[HSE06] (110)-oriented CsCl-type LaAg surface, thickness t = 15.9 Å: DOS near EF (about ±0.2 eV) = 0.805 states/eV per atom
[r²SCAN-L] CsClF6 (space group R-3), (11-20) surface, 15.8 Å film: ionization energy = 7.91 eV
[PBEsol] tetragonal SRO (space group I4/mcm, no. 140), Ru-site Cr, 1 out of 8: DOS near EF (about ±0.4 eV) = 0.594 states/eV per atom, spin polarization near the Fermi level = 3.19 %, total spin magnetic moment of the cell = 12.58 Bohr magnetons, max. atomic spin moment ms = 1.751 Bohr magnetons
[LDA] Mg3Cd4S6Se (space group Cm, no. 8), Cd-site Ga (site 1 of 4), 1 out of 8 (remark: doubtful: it includes the strain energy of another functional's geometry): energy of substitution = 0.85 eV